First-principles data

According to r²SCAN, an O atom (bonded to 3 Zn; 2.72 Å from the defect) at an O vacancy (charge +2; the missing O was bonded to 1 In, 1 Ga and 1 Zn; nearest metals Ga at 2.3 Å, Zn at 2.4 Å, In at 2.5 Å, Ga at 2.7 Å and Zn at 3.2 Å) in In-Ga-Zn oxide (amorphous, 1:3:6 metal atomic ratio) (remark: not checked against measurements; a learned potential made the glass; without the cell's charged background, about 0.2 eV higher per unit of positive charge; with the core hole its sign may differ) has an initial-state O 1s binding-energy shift (relative to its element's mean in the defect-free film) of -0.13 eV and an initial-state O 1s binding-energy shift (relative to the same atom without the defect) of 0.56 eV.